- P63mc BeO(0001)A on Pnma GdScO3(110): r²SCAN+rVV10 W_sep 2.02 J/m2, smallest cross-interface atomic separation 1.61 Å, interface dipole 1.31 eV
- Pbam PbZrO3(001) on Pm-3m KMgH3(110): r²SCAN+rVV10 W_sep 0.97 J/m2, smallest cross-interface atomic separation 2.01 Å, interface dipole 0.32 eV
- TiAl(101) on MgF2(110) (rutile structure): r²SCAN+rVV10 (remark: this method failed a lab check: a work of adhesion's change between two substrates) W_sep 0.74 J/m2, W_adh (upper limit 2 × metal surface energy) 0.74 J/m2, contact angle 130 degrees
- C2/c Pd5B2(100) on P2_1/c LaTaO4(001): r²SCAN+rVV10 (remark: this method failed a lab check: work of separation) W_sep 1.16 J/m2
- Pnma PdSi(101) on Pnma Sb2Se3(101): r²SCAN+rVV10 (remark: this method failed a lab check: work of separation) W_sep 0.91 J/m2
- Fm-3m HfO2(111) on P-3m1 Pr2O2S(0001): r²SCAN+rVV10 W_sep 1.00 J/m2, smallest cross-interface atomic separation 2.08 Å, interface dipole 0.91 eV
- I4/m Nb5Se4(110) on I4/mmm Ba2ZrS4(001): r²SCAN+rVV10 (remark: this method failed a lab check: work of separation) W_sep 0.72 J/m2
- Fm-3m MgSe(100) on Fm-3m SnTe(100): r²SCAN+rVV10 W_sep 0.38 J/m2, smallest cross-interface atomic separation 3.13 Å, interface dipole -0.27 eV